First-principles data

| crystal | space group | system | method | remark | energy of substitution [eV] |
|---|---|---|---|---|---|
| Cu2Ti3O8 | C2/m, no. 12 | Nb at the Ti position (NbTi) (site 1 of 2), site fraction 1/6 | HSE06 | not the ground state; doubtful: it includes the strain energy of another functional's geometry | 1.8 |